Calculated properties

| crystal | symmetry | functional | longitudinal speed of sound in a polycrystal [km/s] | transverse speed of sound in a polycrystal [km/s] | elastic Debye temperature [K] |
|---|---|---|---|---|---|
| Sr$_5$Te$_3$SSe | Cm | r2SCAN meta-GGA | 4.014 | 2.373 | 241.2 |